When AuIn3As2Te2 in P-4m2 (+4.5% shear, axes [110] and [001]) is calculated with GGA-PBEsol, the calculated band gap is 0.0 eV. When Ti2CoGa3 intermetallic in P4/mmm is calculated with r²SCAN, the calculated band gap is 0.0 eV. When NaIrSe2 (sodium iridium selenide) in R3m (constrained to the NaIrS2 lattice) is calculated with PBEsol0, the calculated band gap is 2.3 eV. When CuGaSe2 in P-4m2 is calculated with r2SCAN+D3(BJ), the calculated band gap is 0.2 eV. When CuGaSe2 (chalcopyrite, I-42d) is measured, the band gap is 1.73 eV (low temperature). We ran GGA-PBEsol on hexagonal GeO2 (+2.25% shear, axes [1-100] and [11-20]) and found that its calculated band gap is 3.3 eV. Experimentally, unstrained GeO2 (hexagonal, quartz type, P3121) has a band gap of 6.6 eV. We ran r²SCAN on NiCuZnAl intermetallic in Cmm2 and found that its calculated band gap is 0.0 eV. When HfSnPtSe6 (hafnium tin platinum selenide) in Cm (constrained to the TiSnPtSe6 lattice) is calculated with GW (G₀W₀@HSE06), the calculated band gap is 1.5 eV. We ran HSE06 on Ag2LiRhH6 (silver lithium rhodium hydride) in P-3m1 and found that its calculated band gap is 1.8 eV. We ran mBJ on TiZrSnS6 in Cm (-0.8% biaxial strain in the (001) plane) and found that its calculated band gap is 1.1 eV. We ran HSEsol on Ru4Cu3NiP4 (ruthenium copper nickel phosphide) in P-43m and found that its calculated band gap is 0.0 eV. When ordered Rb0.5Na0.5AgTe in P-3m1 is calculated with B1WC, the calculated band gap is 1.4 eV. When InAl4N2P3 in R3m (ε_biax = +2% in the (10-10) plane) is calculated with HSE06, the calculated band gap is 0.3 eV. When Mg3V2O8 (magnesium vanadium oxide) in Cmce (uniaxial strain ∥ [001]: +3.6%) is calculated with r2SCAN+D3(BJ), the calculated band gap is 3.7 eV. Measurements on unstrained Mg3V2O8 (Cmce) find an optical gap of 3.85 eV (fundamental absorption boundary, optical absorption). We ran r2SCAN+rVV10 on LaMnCoGe2 (lanthanum manganese cobalt germanide) in I-4m2 and found that its calculated band gap is 0.0 eV. We ran HSE06 on KSnBrI2 in P21/m and found that its calculated band gap is 2.9 eV. When Al3BP4 in R3m is calculated with rev-vdW-DF2, the calculated band gap is 1.2 eV.